We ran DFT-PBE on the (110) surface plane of Ge1 Te4 Zr1 (No. 36) (3.8-Å-thick slab) and found that its specific surface energy is 0.3 J/m^2. When the (110) surface plane of Ge1 Mo1 Si1 (No. 107) (9.3-Å-thick slab) is calculated with DFT-PBE, the specific surface energy is 1.9 J/m^2. We ran DFT-PBEsol on the (001) surface plane of Ge1 O4 Si1 (No. 14) (9.4-Å-thick slab) (remark: doubtful: it includes the strain energy of another functional's geometry) and found that its specific surface energy is 1.8 J/m^2. When the (100) surface plane of La1 Rh1 Si3 (No. 107) (6.4-Å-thick slab) is calculated with DFT-PBEsol (remark: doubtful: it includes the strain energy of another functional's geometry), the specific surface energy is 1.4 J/m^2. We ran SevenNet-0 (machine-learned potential) on the (100) surface plane of O8 Si1 Sn1 Zr2 (No. 119) (3.4-Å-thick slab) and found that its specific surface energy is 0.7 J/m^2. We ran PET-OMat-S (machine-learned potential) on the (001) surface plane of Hf1 O4 W1 (No. 14) (7.7-Å-thick slab) and found that its specific surface energy is 1.5 J/m^2. We ran DFT-PBEsol on the (11$\bar{2}$0) surface plane of Ba1 O6 Sb2 (No. 162) (10.8-Å-thick slab) (remark: doubtful: it includes the strain energy of another functional's geometry) and found that its specific surface energy is 1.1 J/m^2. When the (0001) surface plane of ilmenite CoTiO$_{3}$ (18.4-Å-thick slab) is calculated with DFT-PBEsol, the specific surface energy is 0.9 J/m^2. We ran DFT-PBE on the (010) surface plane of Cl3 Y2 (No. 12) (3.8-Å-thick slab) and found that its specific surface energy is 0.5 J/m^2. When the (10$\bar{1}$0) surface plane of NiAs-type SnCu (10.7-Å-thick slab) is calculated with DFT-PBEsol, the specific surface energy is 1.0 J/m^2. When the (11$\bar{2}$0) surface plane of Co1 Ni1 Pd1 (No. 156) (7.8-Å-thick slab) is calculated with DFT-r2SCAN (remark: doubtful: it includes the strain energy of another functional's geometry), the specific surface energy is 1.8 J/m^2. When the (10$\bar{1}$0) surface plane of Cu5 W1 (No. 182) (7.7-Å-thick slab) is calculated with EAM (force field), the specific surface energy is 2.1 J/m^2.